First-principles data

- Ge-Ge bond cleavage by F⁻ in the germanium cluster model GeHF$_2$-GeH$_3$ in water, 3 further explicit waters, etchant at 1 mol/L, associative path: ωB97M-V/SMD//B3LYP-D4 (remark: this method missed its lab check; B3LYP-D4 and ωB97M-V disagree, so the saddle may be misplaced; ωB97M-V's barriers for Ge and SiGe are far above those from measured etch rates) Gibbs free energy of activation ΔG‡ at 25 °C for the greatest climb from the reactants or any previously reached minimum 125.5 kJ/mol, log10(k$_{Eyring}$/s⁻¹) per bond at 25 °C with 1 mol/L etchant -9.2, log_10 of the second-order transition-state theory rate constant per bond in M⁻¹ s⁻¹ (25 °C, dilute limit) -9.2
- m-HfO$_2$(010) with TiN(001) top and bottom electrodes and 7.5 additional O atoms per nm², N atom (bonded to 4 Ti at 1.91 to 2.18 Å; 0.3 Å into the electrode from the electrode's outer plane) in a stack: r²SCAN (remark: one small model of the interface) ground-state Bader charge of N -1.53 e
- initially bare Pt(111), after adsorbing 15.0 Cl per nm², removal of one surface atom as PtCl2(g), 0.80 nm² cell: RPBE//r2SCAN+rVV10 (remark: not checked against measurements; a rebuilt layer, which a real surface needn't reach; an upper bound) energy of removal at the most favourable site found, using surface ligands where any are needed 0.63 eV
- β-trisilicon tetranitride, Nb incorporated on the Si sublattice, net spin 2 μB at charge -1 and 1 μB at charge -2: r²SCAN (remark: such values missed their lab check) Franck–Condon energy E$_{FC}$ in final charge state -1, from the ground-state geometry of initial charge state -2 1.22 eV, mean number of phonons emitted (Huang–Rhys factor) on relaxing in charge state -1 from the charge -2 geometry 25, 1D effective phonon energy ħΩ, charge -1, -1/-2 CCD 44 meV, Franck–Condon energy E$_{FC}$ in final charge state -2, from the ground-state geometry of initial charge state -1 0.85 eV, mean number of phonons emitted (Huang–Rhys factor) on relaxing in charge state -2 from the charge -1 geometry 19, 1D effective phonon energy ħΩ, charge -2, -1/-2 CCD 37 meV